Calculated properties

Q: What does PBEsol+DMFT give for Cr4Al11 (P-1) (at 8 GPa)?
A: The mass enhancement of the quasiparticles is 1.428.